crystal	symmetry	system	theory	remark	result
CoPtZn2(110) slab	Fm-3m, No. 225	thickness t = 8.3 Å	PBEsol	doubtful	spin polarisation near the Fermi level -63.12 %
EuIrAl4Si2	P4/mmm, No. 123	Ir-site Mn, 1 of 4 replaced	r2SCAN	-	spin polarisation near the Fermi level 42.57 %; largest spin moment on one atom 6.820 μB
YbFe4Ge2(100) slab	P4_2/mnm, No. 136	thickness t = 7.1 Å	PBEsol	-	spin polarisation near the Fermi level -35.08 %; largest spin moment on one atom 2.008 μB
Co4NiCu2	R3m	(11-20) surface, 4.9 Å film	r2SCAN	doubtful	spin polarisation near the Fermi level -51.48 %
HoCuPb	P6_3mc, No. 186	-	PBEsol	-	spin polarisation near the Fermi level -77.89 %; largest spin moment on one atom 3.568 μB
Zr5VRu4(101) slab	P4/mmm, No. 123	thickness t = 12.7 Å	PBEsol	doubtful	spin polarisation near the Fermi level -1.80 %
Pt2In3	P-3m1, No. 164	In-site Cr (6-fold site), 1 of 18 replaced	PBEsol	-	spin polarisation near the Fermi level 18.07 %
YMn2PN	Cmcm	La substituting for Y, 1 in 6	PBEsol	doubtful: the cells may be in different spin or electronic states, so their differences needn't come from the stated change	spin polarisation near the Fermi level -4.18 %; net spin moment of the cell 2.156 μB; largest spin moment on one atom 0.972 μB